DFT results

formula, case, method, remark, result
the reaction SiCl3N(C(CH3)(NCH3))(CH3)* → SiCl2N(C(CH3)(NCH3))(CH3)* + Cl* on Co/Si-terminated CoSi2(110), -, optB88-vdW//rev-vdW-DF2, the same calculation in rev-vdW-DF2 missed its lab check; the saddle is mainly another motion than the bond's breaking, apparent activation energy relative to the gas-phase reactant -0.40 eV
the reaction RhCl(CO)2* → Rh(CO)2* + Cl* on Rh(111) precovered with 11.9 Al per nm², 1.01 nm² cell, rev-vdW-DF2, this method missed its lab check on clean surfaces' barriers; the search may have missed a lower arrangement of the layer, apparent activation energy relative to the gas-phase reactant -4.07 eV; ΔE_TS relative to the clean surface (gas-phase reference for both) -0.73 eV
the reaction N2H4* → 2 NH2* on Ru(0001) precovered with 2.0 CH2CHCHCH2 per nm², 1.02 nm² cell, r2SCAN+rVV10//rev-vdW-DF2, the same calculation in rev-vdW-DF2 missed its lab check on clean surfaces' barriers; any barrier to entering the layer is left out, apparent activation energy relative to the gas-phase reactant -0.84 eV
the reaction HCOOH* → CHOH* + O* on Mo(110) precovered with 2.9 (CH3)3CN per nm², 1.75 nm² cell, rev-vdW-DF2, this method missed its lab check on clean surfaces' barriers; any barrier to entering the layer is left out, apparent activation energy relative to the gas-phase reactant -0.90 eV
CH3CH(CH3)OH(ads) → CH3CH(CH3)O(ads) + H(ads) on Ir(111) at a CO precoverage of 7.8 nm⁻², 1.03 nm² cell, RPBE//rev-vdW-DF2, "the layer rearranges into a higher form than its reference, and a lower one may exist; any barrier to entering the layer is left out", apparent activation energy relative to the gas-phase reactant 1.98 eV
the reaction Rh(CH2CHCH2)(CO)2* → Rh(CO)2* + CH2CHCH2* on Si-terminated MnP-type RhSi(011) (axes b < a < c) precovered with 7.6 CH3 per nm², 1.58 nm² cell, RPBE//rev-vdW-DF2, "the saddle has no imaginary mode on a rigid slab; the layer rearranges into a higher form than its reference, and a lower one may exist; the search may have missed a lower arrangement of the layer", apparent activation energy relative to the gas-phase reactant 2.63 eV; ΔE_TS relative to the clean surface (gas-phase reference for both) 3.81 eV
reaction Al(CH3CH(CH2)CH3)3* → Al(CH3CH(CH2)CH3)2* + CH3CH(CH2)CH3* on Al/Ni-terminated NiAl(110) precovered with 2.4 Me-amd per nm², "1.64 nm² cell, Me-amd: N,N'-dimethylacetamidinate", optB88-vdW//rev-vdW-DF2, "the same calculation in rev-vdW-DF2 missed its lab check on clean surfaces' barriers; the layer rearranges into a higher form than its reference, and a lower one may exist; any barrier to entering the layer is left out", apparent activation energy relative to the gas-phase reactant -0.23 eV
the reaction Ni(iPr-dad)2* → Ni(CH3CH(CH3)NCHCHNC(CH3)CH3)(iPr-dad)* + H* on Ni/Si-terminated NiSi(111) precovered with 3.9 I per nm², "1.54 nm² cell, iPr-dad: 1,4-diisopropyl-1,4-diazabutadiene", optB88-vdW//rev-vdW-DF2, the same calculation in rev-vdW-DF2 missed its lab check on clean surfaces' barriers; any barrier to entering the layer is left out, apparent activation energy relative to the gas-phase reactant -0.92 eV